Calculated properties

According to DFT-r2SCAN, monoclinic CsGdP₄O₁₂ (P2₁/c) (at 300 K) has a median mean free path of heat-carrying phonons of 22 nm, a median heat-carrier speed of 2.1 km/s and a median phonon scattering time for heat-carrying modes of 9.7 ps.